First-principles data

SeOI₂ [Pmmn, orthorhombic] by DFT (LDA) (remark: doubtful) -> harmonic mean of the directional hole effective masses 2.057 m_0
Sr3Ca3HfO8 [C2/m], -1% uniaxial strain along [001] by DFT-PBEsol (remark: doubtful) -> harmonic mean of the directional hole effective masses 1.135 m_0
PtSSe [P6₃mc, hexagonal] by rev-vdW-DF2 (remark: doubtful: the gap is so narrow that the bands may be inverted) -> harmonic mean of the directional hole effective masses 0.805 m_0
C₂H₆Cd [P2₁/c, monoclinic], under an applied pressure of 2 GPa by r²SCAN+D3(BJ) -> harmonic mean of the directional hole effective masses 1.695 m_0
LuCuO3 [Pbcm], +2.25% shear strain between [010] and [001] by DFT-r2SCAN -> harmonic mean of the directional hole effective masses 1.144 m_0, optical transition energy (median) 2.823 eV, E_strain 1.202 meV/atom, τ_shear 1.466 GPa
InLaRb₂O₄ [P2/m, monoclinic] by DFT (LDA) -> harmonic mean of the directional hole effective masses 1.458 m_0
CdSbO₂F [P2₁/m, monoclinic] by rev-vdW-DF2 -> harmonic mean of the directional hole effective masses 0.927 m_0
SrRb₂F₂I₂ [I4/mmm, tetragonal], keeping the Rb₂CaF₂I₂ lattice by DFT-r2SCAN -> harmonic mean of the directional hole effective masses 1.031 m_0, Voigt–Reuss–Hill shear modulus 16.78 GPa, aggregate Young's modulus Y (VRH) 42.42 GPa, elastic stiffness constant C11 75.98 GPa, elastic stiffness constant C12 30.47 GPa
ZnMg₄SSe₄ [P1, triclinic], ε_[001] = -1%, uniaxial by DFT-PBEsol -> harmonic mean of the directional hole effective masses 0.535 m_0, E_strain 0.394 meV/atom, uniaxial stress (+ tensile, − compressive) -0.486 GPa
Mg₄Pb₂SSe₅ [P3m1, trigonal], keeping the Pb₂Cd₄SSe₅ lattice by DFT-PBEsol -> harmonic mean of the directional hole effective masses 1.124 m_0
TaBi₂PO₈ [P2/c, monoclinic] by DFT-PBEsol -> harmonic mean of the directional hole effective masses 1.203 m_0
LaNaRb₂F₆ [I4/m, tetragonal] by DFT-PBEsol (remark: doubtful) -> harmonic mean of the directional hole effective masses 7.438 m_0
Mg3Cd2HgSe6 [P3m1], at 8 GPa by TASK -> harmonic mean of the directional hole effective masses 0.465 m_0
AlCs₃F₆ [I4/mmm, tetragonal] by DFT-PBEsol (remark: doubtful) -> harmonic mean of the directional hole effective masses 3.702 m_0
Zn₅Hg₂S₅Se₂ [R3m, rhombohedral], +1.6% biaxial (0001) strain at constant perpendicular cell length by DFT-r2SCAN -> harmonic mean of the directional hole effective masses 0.383 m_0, E_strain 4.995 meV/atom, half-trace of the in-plane stress tensor (compression negative) 2.294 GPa
C₄H₁₄Br₂CoN₂O₆ [P2₁/c, monoclinic], keeping the C₄H₁₄Cl₂CoN₂O₆ lattice by DFT-r2SCAN (remark: doubtful) -> harmonic mean of the directional hole effective masses 6.843 m_0
GaTlLi₂Se₄ [I4̄2m, tetragonal] by DFT-PBEsol -> harmonic mean of the directional hole effective masses 0.325 m_0
Sr4Sb2Se [I4/mmm] by DFT (LDA) -> harmonic mean of the directional hole effective masses 0.226 m_0
Ba₃As₂S₈ [P3̄m1, trigonal], -1.5% (0001) biaxial strain by BLYP -> harmonic mean of the directional hole effective masses 0.694 m_0
Sr2PbB3P3O15 [C2], +3% uniaxial strain along [100], other dimensions held by DFT-r2SCAN (remark: doubtful) -> harmonic mean of the directional hole effective masses 1.663 m_0
SnPtS4 [C2/m] by SCAN+rVV10 (remark: doubtful) -> harmonic mean of the directional hole effective masses 0.626 m_0
Hg3AsI3 [Pm] by DFT-r2SCAN -> harmonic mean of the directional hole effective masses 0.111 m_0, Voigt–Reuss–Hill shear modulus 5.09 GPa, aggregate Young's modulus Y (VRH) 13.68 GPa, isotropic Poisson ratio (VRH) 0.345, longitudinal sound velocity v_l (polycrystalline) 1.795 km/s
Cd₂SO₄ [P2/c, monoclinic] by r²SCAN+D3(BJ) -> harmonic mean of the directional hole effective masses 0.545 m_0
C₆Cl₂N₂S₄ [P2₁/c, monoclinic], under an applied pressure of 6 GPa by rVV10 (remark: doubtful) -> harmonic mean of the directional hole effective masses 1.010 m_0